Rh thermal ALD process CpRh(CO)2/CH3CH2OH on Rh(111), doses: 10 Pa for 2 s then 100 Pa for 10 s, with 5 s purges
functional: a mean-field microkinetic model on r2SCAN+rVV10//rev-vdW-DF2 (worse than guessing on published processes)
remark: this model missed its lab check; the model has no sink for the precursor's carbon, so any that stays limits growth; the slab's lower magnetic state isn't used; no growth of Rh, with solid C favoured; that may be false, as this functional puts deposition too far uphill
net Rh growth per cycle (100 °C): 0.00 atoms/nm²
net Rh growth per cycle (200 °C): 0.00 atoms/nm²
net Rh growth per cycle (300 °C): 0.00 atoms/nm²
net Rh growth per cycle (400 °C): 0.00 atoms/nm²